DFT-LDA gives Al3 As1 Bi3 In1 in Amm2 (remark: doubtful: it includes the strain energy of another functional's geometry) an E_form of -0.06 eV/atom.
DFT (PBEsol) predicts that Sc2NiGa3 in P3m1 has a bulk modulus K of 97 GPa.
r²SCAN+D3(BJ)-ATM predicts that Al2 Mg1 Se4 in P-42m has an ε_s of 7.5.
DFT (r2SCAN) predicts that Cs2 Ge2 O3 in R-3m has a D_calc of 4.585 g cm⁻³, a mean distance to the closest neighbouring atom of 2.249 Å, a unit cell dimension a of 5.900 Å, a unit-cell edge length c of 16.55 Å and a mean bond length between the Ge site and its 3 nearest neighbours of 1.910 Å.
HSE06+D3(BJ) predicts that In4 S1 Se3 in R3m (P = 1.5 GPa) has a lowest zone-center optical phonon frequency (negative if imaginary) of 28.22 cm-1.
DFT (r2SCAN) predicts that Ba1 Ca1 N2 Pt2 in P-4m2 (remark: doubtful) has an electron-phonon resistivity at 300 K of 5.8 μΩ·cm.
mBEEF gives Zn2GaAl in C2/m (at 16 GPa) a DOS near E_F (about ±0.2 eV) of 0.269 states/eV per atom and a mean Fermi speed of 14.30 10⁵ m/s.
SevenNet-0 (machine-learned potential) gives Al3 Au2 Hf1 Ir1 Ti2 in Amm2 a bulk modulus K of 129 GPa.
DFT-LDA gives Cd1 S1 Se2 Te1 Zn3 in Cm a V/N of 23.7 Å^3/atom.
TASK predicts that Ag1 Lu1 Se2 in P2/m has a hole conductivity effective mass (directional harmonic mean) of 0.386 mₑ.
DFT-LDA predicts that In1 N4 Sc1 Y2 in Cmmm has a calculated smallest valence-to-conduction band gap at the same k-point of 0.748 eV.
DFT (r2SCAN) predicts that Ni2 Sc2 Sn1 in Cmmm has a D_calc of 6.247 g cm⁻³, a mean distance to the closest neighbouring atom of 2.563 Å, a unit cell dimension a of 3.906 Å, a cell length b of 13.37 Å, a unit-cell edge length c of 3.320 Å and a mean bond length between the Sc site and its 6 nearest neighbours of 2.694 Å.
PET-OMAD-S (machine-learned potential) gives Nb2 Ta2 Zr1 in C2/m a V/N of 18.3 Å^3/atom.
MACE-MPA-0+D3(BJ) (machine-learned potential) predicts that Ba1 Ni1 O4 Sr2 in C2/c (P = 7.5 GPa) (remark: without LO-TO splitting) has an ω_max(Γ) of 571 cm-1.
r²SCAN-L gives Nb2 Pd1 Si2 in Immm (uniaxial strain ε = -0.75% along [100]) a DOS near E_F (about ±0.2 eV) of 0.341 states/eV per atom, an E_strain of 0.606 meV per atom and a uniaxial stress (+ tensile, − compressive) of -1.591 GPa.
PET-OMat-S (machine-learned potential) gives Cd5 S1 Te5 Zn1 in P3m1 a lowest zone-center optical phonon frequency (negative if imaginary) of 19.16 cm-1, a Tr(κ_L)/3 at room temperature of 2.510 W/(m K), a κ_L perpendicular to c at room temperature of 2.612 W/(m K), a lattice thermal conductivity parallel to c (300 K) of 2.305 W/(m K) and an average lattice thermal conductivity of the isotopically pure crystal at room temperature of 2.538 W/(m K).